DFT results

formula & space group & case & functional & remark & result \\
\hline
beta-Si3N4 & P63/m & Pb on Si's site, net spin 0 μB at charge 0 and 1 μB at charge -1 & HISS & one charge is never the lowest (negative U); such values missed their lab check & Franck–Condon shift d_FC in charge state 0, from the geometry of charge state -1 1.10 eV; Huang-Rhys parameter for charge state 0, from the relaxed geometry of charge state -1 17; effective phonon energy ħΩ in charge state 0, along the 0/-1 configuration coordinate 56 meV; Franck–Condon shift d_FC in charge state -1, from the geometry of charge state 0 1.05 eV; Huang-Rhys parameter for charge state -1, from the relaxed geometry of charge state 0 18; effective phonon energy ħΩ in charge state -1, along the 0/-1 configuration coordinate 51 meV \\
monoclinic hafnium oxide & P2_1/c & hydrogen–zirconium complex (H(i)–Zr(Hf)), N↑ − N↓ equivalent to 1 μB at q = 0 and 0 μB at q = -1, higher-lying local minimum at q = -1 & DD-r2SCAN & one charge is never the lowest (negative U); a lower electronic state was found; such values missed their lab check & Franck–Condon shift d_FC in charge state 0, from the geometry of charge state -1 0.87 eV; Huang-Rhys parameter for charge state 0, from the relaxed geometry of charge state -1 23; effective phonon energy ħΩ in charge state 0, along the 0/-1 configuration coordinate 29 meV; Franck–Condon shift d_FC in charge state -1, from the geometry of charge state 0 0.70 eV; Huang-Rhys parameter for charge state -1, from the relaxed geometry of charge state 0 17; effective phonon energy ħΩ in charge state -1, along the 0/-1 configuration coordinate 30 meV \\
quartz (silica) & P3_221 & rhenium-for-silicon substitution, N↑ − N↓ equivalent to 4 μB at q = -1 and 3 μB at q = -2, higher-lying local minimum at q = -1 & HISS & such values missed their lab check & Franck–Condon shift d_FC in charge state -1, from the geometry of charge state -2 3.46 eV; Franck–Condon shift d_FC in charge state -2, from the geometry of charge state -1 2.61 eV \\